Calculated properties

With r2SCAN on rescaled PBEsol geometries, we obtain for a free-standing 0.61 nm diameter [110] nanowire of Co (Fm-3m) (7 atoms per repeat) (remark: a lower magnetic state may have been missed) a maximum atomic magnetic moment of 2.00 Bohr magnetons, an algebraically smallest magnetic moment on any atom (largest moment defined as positive) of 1.85 Bohr magnetons and a sum of local magnetic moments per 7-atom cell of 13.75 Bohr magnetons.

With RPBE on rescaled PBEsol geometries, we obtain for a suspended 0.96 nm diameter [100]-oriented nanowire of CoAl (cobalt monoaluminide) (Pm-3m, no. 221) (18 atoms per repeat, as Al9Co9) a maximum atomic magnetic moment of 1.42 Bohr magnetons, an algebraically smallest magnetic moment on any atom (largest moment defined as positive) of -0.16 Bohr magnetons and a sum of local magnetic moments per 18-atom cell of 3.10 Bohr magnetons.

Calculations on a substrate-free layer, 1.81 nm thick, parallel to the (111) plane of Ta (elemental tantalum) (Im-3m, no. 229) (19 atomic layers) with DFT (r2SCAN) (remark: magnetic here, unlike the bulk, perhaps spuriously; functionals differ widely on its moments) yield a maximum atomic magnetic moment of 0.68 Bohr magnetons, an algebraically smallest magnetic moment on any atom (largest moment defined as positive) of -0.24 Bohr magnetons and a sum of local magnetic moments per 19-atom cell of 1.55 Bohr magnetons.

Calculations on a free-standing 0.21 nm thick (110) film of RuAl (Pm-3m) (1 atomic layer) with DFT (r2SCAN) (remark: magnetic here, unlike the bulk, perhaps spuriously) yield a maximum atomic magnetic moment of 1.55 Bohr magnetons, an algebraically smallest magnetic moment on any atom (largest moment defined as positive) of -0.05 Bohr magnetons and a sum of local magnetic moments per 2-atom cell of 1.50 Bohr magnetons.